- Sr3SnN (space group C2/m): r2SCAN+rVV10 ΔE$_{hull}$ 23 meV/atom, atomization energy per atom 3.62 eV/atom, ρ$_{calc}$ 4.41 g/cm3, energy of formation including the spin-orbit interaction -0.805 eV/atom
- Ba$_2$LaCu$_5$S$_6$ (space group C2/m): r2SCAN VBM-referenced center of mass of the occupied Cu 3d partial DOS -2.07 eV, per-atom electron population of the occupied S(3p) states 5.1, VBM-referenced center of mass of the occupied S 3p partial DOS -3.40 eV